Calculated properties

formula & symmetry & system & experimental value & theory & remark & result \\
\hline
Ir(0001) slab & P6$_{3}$/mmc, #194 & 15.5 Å thick & - & MEAM (force field) & - & surface energy γ 2.82 J/m^2 \\
HfNi$_{8}$ & I4/mmm, #139 & - & - & PET-OMat-S (machine-learned potential) & - & lowest optical phonon frequency at Γ (imaginary shown as negative) 124.7 cm⁻¹ \\
Mg$_{3}$Cd$_{3}$Se$_{4}$Te$_{2}$ & P3m1, #156 & neutral $\mathrm{Mg_{Se}}$ defect (site 2 of 4), 48-atom simulation cell & - & TASK & doubtful: the moment doesn't fit the electron count, so bands are partly filled on this k-mesh & net spin magnetization integrated over the cell 1.89 Bohr magnetons; highest spin moment of any atom 0.065 Bohr magnetons \\
TiMo$_{3}$C$_{2}$N$_{2}$ & P3m1, #156 & neutral $\mathrm{V_{N}}$ defect (next to 6 Mo), 32-atom simulation cell & - & HSEsol & - & net spin magnetization integrated over the cell 4.342 Bohr magnetons; highest spin moment of any atom 0.544 Bohr magnetons \\
LaIr$_{3}$Zn$_{2}$ & P6/mmm, #191 & neutral $\mathrm{V_{Ir}}$ defect, 36-atom simulation cell & - & N12 & - & DOS within ~0.4 eV of E$_{F}$ 0.759 states/eV per atom \\
In$_{5}$AlAs$_{3}$PSb$_{2}$ & Pm, #6 & - & - & DFT (r2SCAN) & - & mixing enthalpy with respect to Pm In$_{5}$AlP$_{4}$Sb$_{2}$ and Pm In$_{5}$AlAs$_{4}$Sb$_{2}$ 0.934 meV atom⁻¹ \\
Ba$_{3}$Sr$_{2}$Ca & Pm, #6 & - & - & DFT-PBEsol & - & K$_{0}$ 11 GPa \\
CaNiCN(100) slab & P4/nmm, #129 & 6.8 Å thick & - & r2SCAN+rVV10 & - & surface energy γ 1.76 J/m^2 \\
Ca$_{4}$ZnO$_{5}$(110) slab & I4, #79 & 10.4 Å thick & - & HISS & - & computed electronic band gap 3.92 eV \\
Mg$_{13}$Mn(100) slab & C2/m, #12 & 12.3 Å thick & - & DFT-PBEsol & not the ground state & DOS within ~0.2 eV of E$_{F}$ 0.571 states/eV per atom; highest spin moment of any atom 3.396 Bohr magnetons \\
ZnO & I4cm, #108 & - & ZnO (P63mc): band gap 3.25 eV & hybrid DFT (HSE06) & - & computed largest gap near E$_{F}$ 2.640 eV; computed gap between the highest occupied and lowest unoccupied levels 2.640 eV \\
Li$_{4}$CuBr$_{5}$ & R3m, #160 & $\mathrm{Cl_{Br}}$ defect (site 3 of 5), site fraction 1/15 & - & DFT-PBEsol & - & computed largest gap near E$_{F}$ 1.593 eV; computed gap between the highest occupied and lowest unoccupied levels 1.593 eV \\
BaNiCu$_{2}$ & R-3m, #166 & - & - & PET-OMat-S (machine-learned potential) & - & elastic tensor component C$_{44}$ 8.44 GPa; Poisson's ratio (Voigt–Reuss–Hill average) 0.337 \\
CaNiAsN(100) slab & P4/nmm, #129 & 5.5 Å thick & - & r2SCAN+rVV10 & - & E$_{vac}$ − E$_{F}$ 3.24 eV \\
CsAlTe$_{2}$(101) slab & I4/mcm, #140 & 13.9 Å thick & - & DFT (LDA) & - & computed lowest direct band-gap energy E$_{dir}$ 2.251 eV \\
Y$_{2}$Pt & Pnma, #62 & $\mathrm{Ni_{Pt}}$ defect, site fraction 1/8 & - & vdW-DF3-opt1 & - & DOS within ~0.4 eV of E$_{F}$ 0.940 states/eV per atom \\
NaTeAsO$_{5}$ & P-1, #2 & - & - & DFT (r2SCAN) & - & median optical excitation energy 8.134 eV \\
Sc8C2N3 & C2/m & (110) surface, 16.6 Å film & - & DFT-PBEsol & - & surface energy γ 1.68 J/m^2 \\
akimotoite (MgSiO$_{3}$) & R-3, #148 & $\mathrm{Ru_{Si}}$ defect, site fraction 1/14 & undoped MgSiO3 (enstatite, Pbca): band gap 8.8 eV (300 K, normal-incidence specular reflectance) & hybrid DFT (HSE06) & doubtful & computed largest gap near E$_{F}$ 2.533 eV \\
HfTiCu(110) slab & P4/nmm, #129 & 4.3 Å thick & - & DFT-PBEsol & - & surface energy γ 2.06 J/m^2 \\
calcium manganese chloride (CaMnCl6) & #5 & two-dimensional (2D) nanosheet, 1 layer & - & hybrid DFT (HSE06) & - & ionisation energy 8.78 eV \\
Ni$_{2}$InTe & Pbcm, #57 & neutral $\mathrm{Te_{In}}$ defect, supercell size: 32 atoms, reference: pure elements & - & DFT-PBEsol & - & formation energy -0.32 eV \\
ScSbTe$_{3}$ & Pnma, #62 & $\mathrm{Y_{Sc}}$ defect, 12.5% Y doping & - & DFT (r2SCAN) & - & unit-cell edge length a 10.70 Å; lattice parameter b 4.234 Å; unit-cell parameter c 15.03 Å; ⟨d$_{NN}$⟩ (dopant site, 6-fold coordination) 3.060 Å; ΔV$_{atom}$/V$_{atom}$ 1.134 % \\
Ti2NbSn & Cmcm & (001) surface, 9.4 Å film & - & vdW-DF3-opt2 & - & E$_{vac}$ − E$_{F}$ 4.54 eV \\
BaMgAuAg & R3m, #160 & neutral $\mathrm{Mg_{Au}}$ defect, supercell size: 32 atoms, reference: pure elements & - & rMS-RPBEl & doubtful: it includes the strain energy of another functional's geometry & formation energy 1.56 eV \\
Sc5Co2 & C2/c & (001) surface, 9.5 Å film & - & DFT (r2SCAN) & - & DOS within ~0.2 eV of E$_{F}$ 0.962 states/eV per atom \\
Au$_{7}$AgIn$_{6}$Sn$_{2}$ & Pmm2, #25 & - & - & DFT (LDA) & - & DOS within ~0.4 eV of E$_{F}$ 0.322 states/eV per atom \\
Lu$_{3}$NiPd$_{2}$Pb$_{3}$ & P-6, #174 & - & - & SevenNet-l3i5 (machine-learned potential) & - & G$_{Hill}$ 21.05 GPa; Hill Young's modulus E$_{H}$ 58.41 GPa; highest Gamma-point phonon wavenumber of the calculated cell 152.0 cm⁻¹; mixing enthalpy with respect to P-62m LuNiPb and P-62m LuPdPb 12.48 meV atom⁻¹; Poisson's ratio (Voigt–Reuss–Hill average) 0.387; v$_{L}$ (polycrystal) 3.081 km s⁻¹ \\
PbMn$_{2}$Br$_{6}$ & - & freestanding sheet & - & DFT (LDA) & - & highest spin moment of any atom 4.782 Bohr magnetons \\
AuAl & I4/mcm, #140 & - & - & PET-MAD-S 1.6 (machine-learned potential) & - & mean atomic volume 23.1 Å³/atom \\
Sr$_{2}$MgIr$_{4}$Sb$_{3}$ & P-4m2, #115 & neutral $\mathrm{Mg_{Sb}}$ defect (4-fold site), supercell size: 30 atoms, reference: pure elements & - & PET-MAD-S 1.6 (machine-learned potential) & - & formation energy 1.37 eV \\
Ca2Pt3AlSi4 & C222 & Ni substituting for Pt (4-fold site), 1 in 9 & - & OFR2 & doubtful: it includes the strain energy of another functional's geometry & substitution energy E$_{sub}$ 1.09 eV \\